[DFT (r2SCAN)] YSb5O12 (space group R-3m): Y-projected mean phonon frequency = 101 cm^-1, Sb-projected mean phonon frequency = 217 cm^-1, O-projected mean phonon frequency = 449 cm^-1
[r²SCAN+U] Sr2FePtO6 (space group P21/c): Sr-projected mean phonon frequency = 126 cm^-1, Fe-projected mean phonon frequency = 222 cm^-1, Pt-projected mean phonon frequency = 203 cm^-1, O-projected mean phonon frequency = 383 cm^-1